Simulation summary

Compound & Case & Theory & Remark & Result \\
\hline
a-In–Ga–Zn–O with cation ratio In:Ga:Zn = 2:1:3 & nearest metal to an H on metal at an O vacancy holding one H (charge +1) & r2SCAN ΔSCF & not checked against measurements; a learned potential made the glass & 1σ of the Ga 2p CLS (N = 4 sites with Ga as that atom) 0.11 eV \\
a-In–Ga–Zn–O with cation ratio In:Ga:Zn = 2:1:2 & nearest metal to an H on metal at an O vacancy holding one H (charge -1; with two electrons trapped on metals) & r2SCAN ΔSCF & not checked against measurements; a learned potential made the glass; most sites may ionize in a larger cell; some sites include a lasting rearrangement of the glass; most sites are probably less stable than at charge +1 & 1σ of the Ga 2p CLS (N = 7 sites with Ga as that atom) 0.21 eV \\